Simulation summary

According to r²SCAN, a (110)-oriented slab of Ru4RhAl5 (≈9-Å-thick layer, film plane {310} in the underlying cubic frame) has a work function of 4.17 eV.
According to r²SCAN, Zr3TiMoC4 [Cm] has a formation energy of -0.80 eV/atom.
According to PET-OMat-S (machine-learned potential), MgScCuZn [F-43m] has a shear modulus (Hill average) of 37.60 GPa, a Young's modulus (Hill average) of 96.27 GPa, an elastic constant C11 of 99.80 GPa, an elastic constant C12 of 59.66 GPa, an elastic constant C44 of 57.16 GPa and a Poisson's ratio (Hill average) of 0.280.
According to r2SCAN+SOC, Lu2TlF7(100) [Cmmm] (film thickness 3.4 Å) (remark: doubtful: it includes the strain energy of another functional's geometry) has a surface energy of 0.56 J/m2.
At the HSE level, the neutral Vac_V defect (site 2 of 3) in HfV3O8 [Cm] (supercell size: 36 atoms, reference: pure elements) (remark: doubtful: it includes the strain energy of another functional's geometry) shows a formation energy of 5.67 eV.
According to HSE, Au2Bi3(0001) [P63/mmc] (film thickness 6.7 Å) has a work function of 4.46 eV.
According to HSE12s, Ir substituting for Fe in L12 Fe3Pt [Pm-3m] (1 in 24) has a net spin moment of the cell of 76.83 μB and a largest spin moment on one atom of 3.510 μB.
According to LDA, Ba2CdAsBi(110) [Cmc21] (film thickness 9.1 Å) has an electron affinity of 1.71 eV.
At the PET-OMAD-S (machine-learned potential) level, Sr6RhGa2 [P-62m] shows a bulk modulus of 25 GPa.
According to LDA, Co3Ga4 [R-3m] has a density of states within about 0.4 eV of the Fermi level of 0.711 states/eV per atom.
At the r²SCAN level, a neutral La vacancy in LaCoO3 [R-3c] (40-atom cell) (remark: doubtful: the moment doesn't fit the electron count, so bands are partly filled on this k-mesh) shows a net spin moment of the cell of 16.16 μB and a largest spin moment on one atom of 1.835 μB.
At the vdW-DF3-opt1 level, ZrMo2Se4Te2 [Cm] shows a density of states within about 0.2 eV of the Fermi level of 0.515 states/eV per atom.
At the GGA-PBEsol level, HfNb2Ge(001) [Cmcm] (film thickness 4.1 Å) shows a work function of 4.26 eV.
At the SevenNet-0 (machine-learned potential) level, the F_S defect (site 2 of 3) in Hf3Ta2S3Se7 [P3m1] (1 in every 9 substituted) (remark: doubtful: it includes the strain energy of another functional's geometry) shows a substitution energy of -1.95 eV.
According to r2SCAN+D3(BJ)-ATM, LuCuIn(10-10) [P-62m] (film thickness 18.9 Å) has a density of states within about 0.2 eV of the Fermi level of 0.509 states/eV per atom.
According to LDA, the Cd_Cr defect in Rb2CrH5 [P4/mmm] (1 in every 4 substituted) (remark: not the ground state) has a net spin moment of the cell of 10 μB and a largest spin moment on one atom of 3.215 μB.